DFT (r2SCAN) gives rhombohedral TiGa2MgO6 in R3 an elastic constant (C11) of 357 GPa, an elastic constant (C12) of 169 GPa, an elastic constant (C13) of 119 GPa, an elastic constant (C33) of 330 GPa, an elastic constant (C44) of 80.6 GPa and an elastic constant (C14) of 21.3 GPa.
r2SCAN+rVV10 and r2SCAN gives rhombohedral P2TeSe6 in R3 an elastic constant (C15) of -4.9 GPa.
DFT (r2SCAN) gives orthorhombic GaZnON in Pmc2_1 an elastic constant (C11) of 299 GPa, an elastic constant (C12) of 121 GPa, an elastic constant (C13) of 101 GPa, an elastic constant (C22) of 260 GPa, an elastic constant (C23) of 111 GPa and an elastic constant (C33) of 287 GPa.
r2SCAN+U and HSE06 predicts that monoclinic Ni2VO7P in Cm has an elastic constant (C44) of 85.9 GPa, an elastic constant (C55) of 65.0 GPa, an elastic constant (C66) of 48.2 GPa, an elastic constant (C15) of 6.8 GPa, an elastic constant (C25) of 18.5 GPa and an elastic constant (C35) of 5.4 GPa.
DFT (r2SCAN) predicts that BeCdGe2As4 in I-4 has an elastic constant (C11) of 107 GPa, an elastic constant (C12) of 48.0 GPa, an elastic constant (C13) of 49.1 GPa, an elastic constant (C33) of 108 GPa, an elastic constant (C44) of 53.0 GPa and an elastic constant (C66) of 51.7 GPa.
DFT (r2SCAN) gives trigonal AuMgLaP2 in P3m1 an elastic constant (C11) of 155 GPa, an elastic constant (C12) of 47.9 GPa, an elastic constant (C13) of 44.1 GPa, an elastic constant (C33) of 129 GPa, an elastic constant (C44) of 30.7 GPa and an elastic constant (C14) of 4.4 GPa.
DFT (r2SCAN) predicts that CaMg2MoN4 in Pmn21 has an elastic constant (C44) of 49.7 GPa, an elastic constant (C55) of 70.0 GPa and an elastic constant (C66) of 61.9 GPa.
r2SCAN+rVV10 and r2SCAN gives MgCdTeSe in Cc an elastic constant (C11) of 69.2 GPa, an elastic constant (C12) of 27.9 GPa, an elastic constant (C13) of 40.5 GPa, an elastic constant (C22) of 69.0 GPa, an elastic constant (C23) of 40.5 GPa and an elastic constant (C33) of 57.4 GPa.